## K2RbBi (#225)
PBE+D3 results
remark: doubtful: the cell and its end members may not have kept one structure
energy relative to the composition-weighted average of Rb3Bi and K3Bi in their Fm-3m forms: -22.13 meV/atom